ordered InAs0.75Sb0.25 (space group Cm, monoclinic) was studied in r²SCAN, where its mean distance between the indium site and the 4 closest atoms equals 2.696 angstrom.
Within PBE, B1 Ga1 In2 N4 (space group Pm, monoclinic) is found to have a mean distance between the indium site and the 4 closest atoms of 2.124 angstrom.